Computed values

Within PBE, the (010) surface of Cd4SeTe3 (Cm) (9.2 Å film) is found to have an avg. NN distance r$_{NN}$ of 2.738 Å, a slab thickness between the outermost nuclei of 7.551 Å and a shortest interatomic contact of 2.615 Å. A neutral C interstitial in Si4GeC3 (P-43m) (32-atom cell) was studied in PBE, where its maximum change in position of a host atom equals 1.879 Å. GaBSb$_2$ (P3m1, no. 156) was studied in PBE, where its density of states within about 0.2 eV of the Fermi energy equals 0.092 states/eV per atom. Within PBEsol, the (11$\bar{2}$0) face of C$_7$Si (P3m1, no. 156) (4.0-Å-thick slab) is found to have a computed band gap of 0.00 eV. Within HSEsol, ordered GaAlSi0.5Ge0.5O5 (P1) is found to have a computed band gap of 5.04 eV. Within PBE+D3, the (001) surface of rock-salt SiC (Fm-3m) (16.2 Å film) is found to have a density of states within about 0.2 eV of the Fermi energy of 0.226 states/eV per atom. Within LDA, CuAu-ordered GaSb$_{0.5}$As$_{0.5}$ is found to have an atomic volume of 24.9 Å³/atom. palladium tetrafluoride (I4$_1$md, no. 109) was studied in HSE06@PBE, where its computed minimum direct band gap equals 2.844 eV. 2H-WSSe was studied in r2SCAN+D3(BJ), where its directionally averaged hole effective mass (harmonic mean) equals 0.715 m₀. Within PBEsol, a neutral potassium self-interstitial (K$_{i}$) in antifluorite potassium sulfide (24 atoms/cell) is found to have a maximum change in position of a host atom of 0.177 Å. Within PBEsol, a substitutional chlorine impurity at the carbon site (Cl$_{C}$) (next to 3 Nb and 3 V) in Nb$_3$VC$_2$N$_2$ (P3m1, no. 156) (with 25% chlorine) is found to have an a-axis lattice constant of 2.950 Å, a lattice constant c of 11.75 Å, an average distance from the dopant site to its 6 nearest neighbors of 2.622 Å and a volume change per atom of 6.224 %. rock-salt nickel oxide was studied in PBEsol (remark: doubtful), where its enthalpy of formation equals -0.49 eV atom⁻¹. As measured, it has a formation enthalpy of -248.58 kJ/mol (298 K).